1. C11H9BrN2O2 (P-1): HSE06 hybrid DFT theoretical band gap 3.89 eV